Calculated properties

Sc3AlN4 (space group Pm) by r2SCAN+D3(BJ) => average volume per atom 12.4 Å3/atom
tetragonal SrC2, +3% uniaxial strain along [001], other dimensions held by DFT (PBE) => computed band-gap energy 1.73 eV